Simulation summary

formula, space group, functional, effective mass of conduction electrons within the a–b plane [m0], effective mass of electrons along the crystallographic c axis [m0]
Fr3HI2, "P-3m1, #164", r²SCAN+rVV10, 0.46, 0.49